## decomposition of adsorbed CH<sub>2</sub>C(C)C to adsorbed CH<sub>2</sub>CC and adsorbed atomic carbon on the Ru(0001) surface
optB88-vdW//rev-vdW-DF2 results
remark: the same calculation in rev-vdW-DF2 missed its lab check
energy barrier for the surface reaction from the adsorbed initial state: 0.42 eV

## reaction Al(C2H5)2(MeCp)* → Al(C2H5)(MeCp)* + C2H5* on Al/Sc-terminated Al3Sc(111)
RPBE//rev-vdW-DF2 results
energy barrier for the surface reaction from the adsorbed initial state: 0.60 eV
transition-state energy referenced to the vapour-phase reactant: 0.68 eV

## SiH<sub>3</sub>SiHSiH<sub>3</sub>* fragmentation step giving SiH<sub>3</sub>SiH* + SiH<sub>3</sub>* on a NiSi(111) slab with an Ni/Si mixed termination
optB88-vdW//rev-vdW-DF2 results
remark: the same calculation in rev-vdW-DF2 missed its lab check; an earlier saddle may be higher
energy barrier for the surface reaction from the adsorbed initial state: 0.57 eV

## reaction Ti(CH3NCH2)(N(CH3)2)3* → Ti(N(CH3)2)3* + CH3NCH2* on Al-terminated Al3Ti(110)
rev-vdW-DF2 results
remark: this method missed its lab check; the barrier may be too low, as DFT didn't follow the whole path
energy barrier for the surface reaction from the adsorbed initial state: 0.60 eV

## cyclopentadiene dehydrogenation (CpH* → (Cp)* + H*) on Si-terminated Mo<sub>3</sub>Si(110)
RPBE//rev-vdW-DF2 results
energy barrier for the surface reaction from the adsorbed initial state: 0.67 eV
transition-state energy referenced to the vapour-phase reactant: 0.59 eV

## dissociation of adsorbed CO<sub>2</sub> into adsorbed CO and O on the Al/Ni-terminated NiAl(110) surface
optB88-vdW//rev-vdW-DF2 results
remark: the same calculation in rev-vdW-DF2 missed its lab check
energy barrier for the surface reaction from the adsorbed initial state: 0.64 eV
transition-state energy referenced to the vapour-phase reactant: -0.10 eV

## CH<sub>3</sub>NCH(ads) → CH<sub>3</sub>N(ads) + CH(ads) on hexagonal MoSi<sub>2</sub>(10-11) (Si termination)
optB88-vdW//rev-vdW-DF2 results
remark: the same calculation in rev-vdW-DF2 missed its lab check; the barrier may be too low, as DFT didn't follow the whole path
energy barrier for the surface reaction from the adsorbed initial state: 1.08 eV

## the reaction CH3OH* → CH3O* + H* on Al-terminated θ-CuAl2(001)
rev-vdW-DF2 results
remark: this method missed its lab check
energy barrier for the surface reaction from the adsorbed initial state: 0.31 eV
transition-state energy referenced to the vapour-phase reactant: -0.49 eV

## the reaction MoH(NH2)Cp2* → Mo(NH2)Cp2* + H* on Mo/N-terminated β-Mo2N(001)
r2SCAN+rVV10//rev-vdW-DF2 results
remark: the same calculation in rev-vdW-DF2 missed its lab check
energy barrier for the surface reaction from the adsorbed initial state: 0.45 eV

## dissociation of adsorbed BN into adsorbed B and N on Al/Co-terminated CoAl(110)
RPBE//rev-vdW-DF2 results
energy barrier for the surface reaction from the adsorbed initial state: 1.57 eV

## P2* dissociation into 2 P* on the Si-terminated IrSi(011) surface (lattice parameters b < a < c)
optB88-vdW//rev-vdW-DF2 results
remark: the same calculation in rev-vdW-DF2 missed its lab check
energy barrier for the surface reaction from the adsorbed initial state: 0.89 eV

## elementary step *TiNCl → *TiN + *Cl over N/Ti-terminated TiN(100)
r2SCAN+rVV10//rev-vdW-DF2 results
remark: the same calculation in rev-vdW-DF2 missed its lab check
energy barrier for the surface reaction from the adsorbed initial state: 1.37 eV